Computed values

zinc-blende SiC (3C, F-43m) with 3.12% Ga substitution on the C sublattice (1.5×10²¹ dopants/cm³), ordered array of charge-neutral dopants, undoped r2SCAN cell parameters, dopant point group -43m by r2SCAN meta-GGA (remark: not checked against measurements) => mean Ga nearest-neighbour bond length 2.162 Å, Ga offset from the regular lattice position 0.00 Å, supercell magnetic moment per dopant atom 0.99 μ_B, mean undoped-host bond length at the substitution site 1.887 Å